Simulation summary

TaW3S2Se6 (P-6m2, no. 187), neutral S_i defect, supercell size: 48 atoms / r2SCAN+D3(BJ) / largest host-atom relaxation distance 1.522 Å
Y2PtAl (P4/mmm), (110) surface, 10.0 Å film / DFT-PBEsol / surface energy per unit area 1.26 J/m²
Ir2Ni5Ga (Fmmm, no. 69), (110)-oriented surface, 8.3-Å-thick slab / HSE12s (remark: doubtful: it includes the strain energy of another functional's geometry) / surface energy per unit area 1.90 J/m²
molybdenum diphosphide (Cmc21, no. 36), Al_Mo defect, 1 of 12 replaced / SevenNet-l3i5 (machine-learned potential) / substitution energy E_sub 1.49 eV